Computed values

With ωB97X-D3(BJ), we obtain for the transition state of the gas-phase protolysis SiH3N(CH3)2 + CH3OH → SiH2(N(CH3)2)(OCH3) + H2 (singlet PES) an absolute frequency of the imaginary mode of 1171 cm^-1, a Si–H bond length (additional bond between the reactants) of 1.91 Å, a Mayer bond order for the additional inter-reactant Si-H bond of 0.15 and a sum of Hirshfeld charges on the atoms of the first reactant of -0.11 e.
Calculations on gaseous ScH2(OH) (name: dihydrido(hydroxo)scandium) with B2GP-PLYP-D3(BJ)//ωB97X-D3(BJ) (remark: not checked against measurements) yield an ionization energy without geometry relaxation of 9.56 eV, an adiabatic IE with rearrangement upon ionization of 7.23 eV, a vertical electron affinity of 0.29 eV, an adiabatic electron affinity (AEA) of 0.55 eV and a vertical detachment energy of the anion of 0.81 eV.
Calculations on 3L WSe2 (AbA/BcB/CbC) (anion positions in capital letters, lowest atomic plane first) with rev-vdW-DF2 (remark: not checked against measurements) yield a lattice const. (fixed to the 1L value) of 3.299 Å, an Eb per interface of 22.72 meV Å⁻², a potential step (top vacuum minus bottom vacuum) of -53.4 mV and a vertical 2D polarization (up is positive) of -0.473 pC/m.
With transition-state theory on rev-vdW-DF2//r2SCAN+rVV10, we obtain for the reaction Ru(dmbd)(CO)3 → Ru(dmbd)(CO)2* + CO* (Ru(dmbd)(CO)3 = tricarbonyl(2,3-dimethylbutadiene)ruthenium) at a full inhibitor layer of butylphosphonic acid (bound by BuPO3H2 → PC4H10O3* + ½ H2; 5.4 per nm²) on bare Cu(111) (1.48 nm² cell, gas at 10 Pa) (remark: not checked against measurements; a surface atom is drawn up, over an unknown barrier; from a constrained structure, not a true saddle; the inhibitors move aside, over an unknown barrier; with estimated vibrations) a log10 of the rate constant from the adsorbed state in s⁻¹ at 250 °C of -27.0.
Calculations on the band of the torsion of CH3 bonded to N (mixed with the torsion of CH3 bonded to C; Hf-N stretch of N bonded to two C and Hf; one mode per cell) at the reacting site after the step Si-H* + Hf(NEtMe)4 → Si-Hf(NEtMe)3* + HNEtMe on hydrogen-terminated silicon (111) with one hydrogen atom on every surface atom (1.2 nm² per periodic cell) with rev-vdW-DF2 (remark: the product may have lower forms) yield a ν̃_harm of 293 cm^-1.
With rev-vdW-DF2, we obtain for the reaction Ru(dmbd)* + O* → Ru(CH3C(CH)C(CH2)CH3)* + OH* on Ru(10-11) (dmbd: 2,3-dimethylbutadiene) a stretched C-H bond length in the TS geometry (bond breaking) of 1.42 Å, a d(H–O) at the transition state for the incipient bond of 1.25 Å, an absolute value of the transition-state imaginary frequency, frozen slab of 1486 cm^-1, a q_Bader(ads) at the TS of -0.68 e and a zero-point vibrational energy correction to the forward reaction barrier of -0.12 eV.
Calculations on the etch step (*O)3SiF + CHF3(g) → (*O)2SiF2 + *OCHF2 (CHF3 breaking the Si-O back bond) on α-cristobalite SiO2(101) with a surface fluorine density of 4.9 nm⁻² (A_cell = 1.63 nm²) with r2SCAN+rVV10 (remark: this method missed its lab check on barriers) yield an E(TS) − E(adsorbed reactants) of 2.80 eV, a transition-state energy minus the sum of the isolated reactant energies of 2.53 eV, an activation energy of the reverse reaction of 2.18 eV and an overall energy barrier (largest rise from any state to a later one) of 2.80 eV.
With PBE0-D3(BJ), we obtain for gaseous ScCp2(NEt2) a r_min(Sc–C), centre to ligand of 2.471 Å, an upper end of the range of central Sc to ligand C distances of 2.519 Å, a d(Sc-N), centre to ligand of 2.048 Å, an IAO net atomic charge on the central scandium atom of 1.29 e and an atoms-in-molecules (AIM) charge of the central Sc atom of 1.85 e.